r²SCAN predicts that double perovskite Ca2InOsO6 has a largest atomic moment of 1.38 μB, a magnetisation of 0.00 T and a lead of parallel spins over the best other order of -16 meV per magnetic atom.
r2SCAN+rVV10 predicts that Sn4TeSe3 (Pm) has a formation energy of -0.41 eV per atom.
r2SCAN+U predicts that double perovskite Ca3WO6 has a bulk modulus of 132 GPa.
r2SCAN+DMFT at 600 K predicts that gamma-Nb4N3 (I4/mmm) has a magnetic ions' share of the states at the poorer edge of the gap by DMFT, taken as 0 if there is no gap or a wide band sets it of 0.00 %.
r²SCAN predicts that orthorhombic Th3NiSi2 (Pnma) has a shear modulus of 40 GPa and a Young's modulus of 105 GPa.
r2SCAN+rVV10 gives rhombohedral InGeSe3 (R-3) a shear modulus of 18 GPa and a Young's modulus of 46 GPa.
r2SCAN+rVV10 gives BaAs2P (C2) a density of 4.93 g/cm³, an energy above competing phases of 30 meV/atom and a cohesive energy of 3.76 eV/atom.
r²SCAN gives cubic Fe7Rh (Im-3m) a volume of 12.2 Å³ per atom.